Computed values

compound, space group, functional, result
SrRhIrGa2, I-4m2, r2SCAN, 4p orbital population per Ga atom (occupied states) 2.3; mean energy of the filled gallium 4p states measured from the Fermi level -3.02 eV
NaCuCdS2, "P3m1, #156", r2SCAN, 3d orbital population per Cu atom (occupied states) 9.8; centroid of the occupied Cu 3d PDOS (E_VBM = 0) -2.30 eV; 4d orbital population per Cd atom (occupied states) 10; centroid of the occupied Cd 4d PDOS (E_VBM = 0) -9.37 eV; 3p orbital population per S atom (occupied states) 5.2; centroid of the occupied S 3p PDOS (E_VBM = 0) -3.98 eV
Hf3Mn2Ga4, "C2/m, #12", r2SCAN, 4p orbital population per Ga atom (occupied states) 2.5; mean energy of the filled gallium 4p states measured from the Fermi level -3.28 eV
Cu2Cd3Cl8, C2/m, r²SCAN+rVV10, 3d orbital population per Cu atom (occupied states) 9.8; centroid of the occupied Cu 3d PDOS (E_VBM = 0) -0.62 eV; 4d orbital population per Cd atom (occupied states) 10; centroid of the occupied Cd 4d PDOS (E_VBM = 0) -8.53 eV; 3p orbital population per Cl atom (occupied states) 5.6; centroid of the occupied Cl 3p PDOS (E_VBM = 0) -3.80 eV
Ti10CSb6, "P-31m, #162", r2SCAN, 5p orbital population per Sb atom (occupied states) 3.7; mean energy of the filled antimony 5p states measured from the Fermi level -4.12 eV
double perovskite Sr2NdBiO6, -, r2SCAN, 2p orbital population per O atom (occupied states) 5.1; centroid of the occupied O 2p PDOS (E_VBM = 0) -1.23 eV
C12H8N2O6U, Cc, r²SCAN+rVV10, 2p orbital population per N atom (occupied states) 3.5; centroid of the occupied N 2p PDOS (E_VBM = 0) -3.80 eV; 1s orbital population per H atom (occupied states) 0.7; centroid of the occupied H 1s PDOS (E_VBM = 0) -5.42 eV; 6d orbital population per U atom (occupied states) 1.7; centroid of the occupied U 6d PDOS (E_VBM = 0) -3.44 eV
Ce2PbH2, "I4/mmm, #139", r2SCAN, 5d orbital population per Ce atom (occupied states) 2.1; mean energy of the filled cerium 5d states measured from the Fermi level -2.60 eV; 4f orbital population per Ce atom (occupied states) 1.2; mean energy of the filled cerium 4f states measured from the Fermi level -0.52 eV; 6s orbital population per Pb atom (occupied states) 1.5; mean energy of the filled lead 6s states measured from the Fermi level -8.39 eV